{"compound": "diamond cubic Si", "space_group": "Fd-3m", "system": "Ge–N defect pair (Ge_{Si}–N_{Si}), charge 0, spin 1/2, about C3v symmetry, nucleus: Si with 4 Si at 2.35 Å, 3.77 Å from the atom with the most spin, mean of 3 alike", "method": "DD-PBE0 on HSE06 geometries", "remark": "sensitive to the k-mesh", "net spin on the atom (in its Voronoi cell) [electrons]": 0.035}
{"compound": "4H-CSi", "system": "Cr on the Si site, 4H polytype, charge +1, spin 1/2, on the hexagonal site of Si, about C1 symmetry, nucleus: Si with 4 C at 1.88 to 1.91 Å, 3.1 Å from the atom with the most spin, mean of 3 alike", "method": "r²SCAN on HSE06 geometries", "net spin on the atom (in its Voronoi cell) [electrons]": 0.006}
{"compound": "monoclinic HfO2", "space_group": "P21/c", "system": "C on O's site next to C on O's site, charge +1, spin 1/2, on the O site with 3 Hf at a mean 2.08 Å and the O site with 3 Hf at a mean 2.08 Å, about C1 symmetry, nucleus: Hf with 6 O at 2.05 to 2.21 Å and 1 C at 2.36 Å, 2.36 Å from the atom with the most spin", "method": "DD-PBE0 on HSE06 geometries", "net spin on the atom (in its Voronoi cell) [electrons]": 0.042}